Calculated properties

Compound; Case; Method; Remark; Result
bare Rh(111); "C atom (in C5H4; bonded to H and 2 C, and to Rh of the surface; one of 4 alike) of the adsorbed product of the step C5H5* → C5H4* + H* (earlier: Cp is adsorbed alone), coverage 1.01 per nm²"; PBEsol ΔSCF on r²SCAN+rVV10 geometries; "its lab check passed, but had no case like this; the product may have lower forms"; C 1s binding energy (referenced to the Fermi level, calibrated to one measured line) 283.87 eV
amorphous Al2O3 with 7.2 OH groups/nm²; "C atom (bonded to N and 3 C; C-N 1.46 Å, C-C 1.53 to 1.54 Å) of intact adsorbed Mo(NtBu)2(NMe2)2, adsorbate coverage of 0.45 per nm²"; r²SCAN ΔSCF on r²SCAN+rVV10 geometries; "its lab check passed, but had no case like this; one small patch, and a learned potential made the glass; the surface is metastable, as it has a lower form; at best metastable, as a reacted form is lower; a bond of the surface opens"; C 1s core ionization energy (relative to the vacuum level of the surface with no adsorbate, calibrated using one experimental peak) 291.33 eV
Si(100)-(2×1), with one OH and one H on each dimer, and every OH on the same side of the row; "C atom (in a molecule with no bond to the surface; bonded to 2 H, N and C; one of 3 alike) of intact adsorbed NEt3, coverage 0.85 per nm²"; HSE06 ΔSCF on r²SCAN+rVV10 geometries; the surface is metastable, as it has a lower form; C 1s core ionization energy (relative to the vacuum level of the surface with no adsorbate, calibrated using one experimental peak) 290.54 eV
GaN(0001), with OH on three in four of the top Ga atoms and H2O on the rest; "C atom (in C5HF6O2, which has no bond to the surface; bonded to 3 F and C; one of 2 alike) of reacted hexafluoroacetylacetone (enol) (split into C5HF6O2 (with no bond to the surface) and H (on O)), coverage 0.95 per nm²"; PBEsol ΔSCF on r²SCAN+rVV10 geometries; "its lab check passed, but had no case like this; the slab has an unscreened polarization field; the surface is metastable, as it has a lower form; the slab's own field lowers the top's lines by roughly 0.2 eV against the substrate's; other products may be lower"; C 1s core ionization energy (relative to the vacuum level of the surface with no adsorbate, calibrated using one experimental peak) 296.80 eV